DFT results

compound & case & method & remark & result \\
\hline
freestanding (111) film of cubic-phase CeO2 (fluorite, space group Fm-3m) with a thickness of 8 cation layers & clean slab & r2SCAN+rVV10 & the same calculation in HSE06 missed its lab check; the k-mesh can miss a band edge & ionization energy from the bulk VBM averaged over both surfaces 6.68 eV \\
atomic F adsorbed on fluorinated anatase TiO2(101), with 5.2 terminal F and 5.2 bridging F per nm² & coverage 0.86 per nm² & rev-vdW-DF2//r2SCAN+rVV10 & not checked against measurements & Ead (negative values indicate attraction to the surface) -0.89 eV; E(adsorbate/surface) − E(surface) − ½E(F2) 0.29 eV \\
bare RuAl(110) & Cl atom (bonded to Si, and to Ru of the surface; one of 2 alike) of intact adsorbed SiHCl3, coverage 1.00 per nm² & PBEsol ΔSCF on r2SCAN+rVV10 geometries & not checked against measurements; at best metastable, as a reacted form is lower & Cl 2p3/2 CLS vs. Si-bonded Cl in gas-phase SiHCl3 (WF of the adsorbate-free surface added) -1.24 eV \\
bare TiN(100) & reaction HCOOH → O2CH* + H* (by O-H scission, with the H going to the surface's N), 1.16 nm² cell, gas at 10 Pa & transition-state theory on optB88-vdW//r2SCAN+rVV10 & r2SCAN+rVV10 missed its lab check on sticking probabilities; the product can fall back, so it assumes a further step that takes 1 s & base-10 logarithm of the per-site net rate in s⁻¹ at 150 °C, assuming no competing reactions 4.6; base-10 logarithm of the per-site net rate in s⁻¹ at 250 °C, assuming no competing reactions 2.7; base-10 logarithm of the per-site net rate in s⁻¹ at 350 °C, assuming no competing reactions 0.1; base-10 logarithm of the per-site net rate in s⁻¹ at 450 °C, assuming no competing reactions -1.7 \\
Si(110) surface with its remaining dangling bonds terminated by H & reaction SiH3CH3(g) → SiH2CH3* + H* (dissociative adsorption; SiH2CH3 goes to the Ge atom and H to the Si atom) at two bonded surface atoms (bare Si and bare Ge), surface supercell of 1.25 nm² & RPBE//r2SCAN+rVV10 & r2SCAN+rVV10 missed its lab check on barriers & Ea from the adsorbed state 0.48 eV; ETS relative to separated reactants 0.63 eV; energy barrier of the reverse step 1.88 eV; max(Ej − Ei) over all states i and later states j of the reaction path 0.63 eV \\
α-cristobalite SiO2(101) slab with single (Q3) silanols at a coverage of 4.9 nm⁻² & surface O atom (bonded to H and Si, and to Al of the adsorbate; 0.1 Å below the adsorbate-free surface's top heavy atom) beside reacted AlCl (turned into AlClHO (with OH from the slab, on O and Si)), adsorption density 0.61 nm⁻² & r2SCAN+rVV10 & other products may be lower & d(O–H) 0.98 Å; d(O–Si) 1.70 Å; surface–adsorbate O–Al bond length 1.99 Å \\
elementary step NHNH* + * → NHN* + H* on Mo(321) & - & rev-vdW-DF2 & not checked against measurements & ΔE of reaction with adsorbates at infinite separation -0.46 eV \\
antiparallel stack of one upper SnS2 layer and one lower GaSe layer with the AbbA BaC stacking pattern & bottom-up stacking notation, uppercase anions, strained into a commensurate 1×1 cell & rev-vdW-DF2 & not checked against measurements & valence band edge referenced to the upper vacuum level -6.112 eV; EC − E_vac,top -5.569 eV \\